First-principles data

We ran r²SCAN on Li2TaNbO6 in C2, No. 5 and found that its CBM effective mass is 1.82 m0.
When PbSi5N8 in I-4 is calculated with GFN1-xTB (tight binding), the CBM effective mass is 0.94 m0.
We ran rev-vdW-DF2 on Ge2SbScTe5 in P3m1 (-1% uniaxial strain along [1-100]) (remark: doubtful) and found that its CBM effective mass is 0.19 m0.
We ran r²SCAN on RbAgSe in F-43m, No. 216 and found that its CBM effective mass is 0.14 m0.